Calculated properties

- NbTaFeBa3O9 (P3m1, #156): r2SCAN formation energy per atom -3.03 eV per atom
- Ag6GeSO8 (I41/amd): r2SCAN formation energy per atom -0.86 eV per atom
- Al3AuIr2Zr3 (P-62m, #189): HSE06 (remark: doubtful: it includes the strain energy of another functional's geometry) formation energy per atom -0.95 eV per atom
- As2S3 (C2/m): r²SCAN+D4 (remark: doubtful: it includes the strain energy of another functional's geometry) formation energy per atom -0.16 eV per atom [expt.: As2S3 (phase not stated): formation enthalpy -20 kcal/mol (298 K)]
- V2TaN3 (R32, #155): RPA@r²SCAN formation energy per atom -1.20 eV per atom
- AuAgAs2O4 (Pm, #6): optB88-vdW (remark: doubtful: it includes the strain energy of another functional's geometry) formation energy per atom -0.57 eV per atom
- GaVO4 (gallium vanadate) (Cmcm, #63): PBEsol formation energy per atom -2.18 eV per atom
- SnGeSe2 (P2_1/m, #11): rVV10 formation energy per atom -0.36 eV per atom
- HfCu2BaSe4 (I222, #23): LDA (remark: doubtful: it includes the strain energy of another functional's geometry) formation energy per atom -0.92 eV per atom
- ZnCdSe2 (Pmn21): AM05 (remark: doubtful: it includes the strain energy of another functional's geometry) formation energy per atom -0.57 eV per atom
- RuLiNa4O4 (C2, #5): r2SCAN formation energy per atom -1.52 eV per atom
- LaGa3Al4O12 (Cm): PBEsol formation energy per atom -2.57 eV per atom
- In4AlP4Sb (Imm2): PBEsol formation energy per atom -0.21 eV per atom
- Rh4ScY3Te4 (P-43m, #215): HSE06 formation energy per atom -1.41 eV per atom
- W13NbTa2 (Amm2, #38): SG4 (remark: doubtful: it includes the strain energy of another functional's geometry) formation energy per atom -0.06 eV per atom
- Si4GeCSn2 (Pm, #6): PBEsol formation energy per atom 0.34 eV per atom